First-principles data

Compound, Symmetry, Method, Result, observed
LaCr2CmO6, Pmc21, r²SCAN+U shifted to the HSE06 gap, refractive index n (λ → ∞) 2.19; high-frequency relative permittivity 4.81; n at 589 nm 2.24; optical birefringence (λ → ∞) 0.016; optical anisotropy Δn (589 nm) 0.016; Abbe number Vd 34, -
orthorhombic K2Cd2(SO4)3, -, r²SCAN shifted to the HSE06 gap, refractive index n (λ → ∞) 1.61; high-frequency relative permittivity 2.59; n at 589 nm 1.62; optical birefringence (λ → ∞) 0.002; optical anisotropy Δn (589 nm) 0.002; Abbe number Vd 72, -
Rb4Te2S5, Cm, r²SCAN+rVV10 shifted to the HSE06 gap, refractive index n (λ → ∞) 2.02; high-frequency relative permittivity 4.09; n at 589 nm 2.14; optical birefringence (λ → ∞) 0.286; optical anisotropy Δn (589 nm) 0.335; direct-transition absorption onset at α = 1 × 10⁴ cm⁻¹ 2.38 eV, -
Sr2ScOsO6 double perovskite, -, r²SCAN shifted to the HSE06 gap, refractive index n (λ → ∞) 2.25; high-frequency relative permittivity 5.05; n at 589 nm 2.44; optical birefringence (λ → ∞) 0.071; optical anisotropy Δn (589 nm) 0.136; direct-transition absorption onset at α = 1 × 10⁴ cm⁻¹ 2.76 eV, -
Rb3NaAg2As2, Pm, r²SCAN+rVV10 shifted to the HSE06 gap, refractive index n (λ → ∞) 2.64; high-frequency relative permittivity 6.97; n at 589 nm 3.52; optical birefringence (λ → ∞) 0.457; optical anisotropy Δn (589 nm) 1.087; direct-transition absorption onset at α = 1 × 10⁴ cm⁻¹ 1.81 eV, -
Cs4RbK3Br8, R-3m, r²SCAN+rVV10 shifted to the HSE06 gap, refractive index n (λ → ∞) 1.62; high-frequency relative permittivity 2.63; n at 589 nm 1.64; optical birefringence (λ → ∞) 0.004; optical anisotropy Δn (589 nm) 0.004; Abbe number Vd 38, -
AgCu(SeO4)2, P-1, r²SCAN shifted to the HSE06 gap, refractive index n (λ → ∞) 2.15; high-frequency relative permittivity 4.60; n at 589 nm 3.09; optical birefringence (λ → ∞) 0.346; optical anisotropy Δn (589 nm) 1.443; direct-transition absorption onset at α = 1 × 10⁴ cm⁻¹ 2.07 eV, -
K2NaBiBr6, P21/c, r²SCAN shifted to the HSE06 gap + SOC, refractive index n (λ → ∞) 1.97; high-frequency relative permittivity 3.88; n at 589 nm 2.09; optical birefringence (λ → ∞) 0.010; optical anisotropy Δn (589 nm) 0.010; Abbe number Vd 9.4, -
Rb4BiF, Cmcm, r²SCAN shifted to the HSE06 gap + SOC, refractive index n (λ → ∞) 2.76; high-frequency relative permittivity 7.62; n at 589 nm 2.27; optical birefringence (λ → ∞) 0.051; optical anisotropy Δn (589 nm) 0.280; direct-transition absorption onset at α = 1 × 10⁴ cm⁻¹ 0.53 eV, -
Na3MoH8, I-42m, r²SCAN shifted to the HSE06 gap, refractive index n (λ → ∞) 1.82; high-frequency relative permittivity 3.33; n at 589 nm 1.88; optical birefringence (λ → ∞) 0.014; optical anisotropy Δn (589 nm) 0.007; Abbe number Vd 18, -
α-K2TaF7, -, r²SCAN shifted to the HSE06 gap, refractive index n (λ → ∞) 1.47; high-frequency relative permittivity 2.16; n at 589 nm 1.48; optical birefringence (λ → ∞) 0.005; optical anisotropy Δn (589 nm) 0.006; Abbe number Vd 81, "refractive index = 1.417 (single crystal, at 589 nm, middle principal value)"
Na6AtBr5, C2/m, r²SCAN+rVV10 shifted to the HSE06 gap, refractive index n (λ → ∞) 1.75; high-frequency relative permittivity 3.06; n at 589 nm 1.78; optical birefringence (λ → ∞) 0.000; optical anisotropy Δn (589 nm) 0.000; Abbe number Vd 30, -